Computed values

A nearest-neighbor Liᵢ–C_O pair in monoclinic hafnium oxide (P2₁/c) (charge 0, spin 1/2, on the O site with 4 Hf at a mean 2.20 Å, about C1 symmetry, nucleus: O with 3 Hf at 2.04 to 2.15 Å, 2.9 Å from the atom with the most spin) was studied in r²SCAN on HSE06 geometries (remark: the sign means little, as η is near 1), where its quadrupolar coupling constant χ of oxygen-17 equals -0.57 MHz.